Calculated properties

## ordered MgS₀.₂₅Te₀.₇₅ (#8), +2% biaxial strain in the (001) plane
r²SCAN results
mean atomic volume: 31.1 Å³/atom

## LaTeO₃F (#2), +1% uniaxial strain along [100]
r²SCAN results
ε(0): 8.8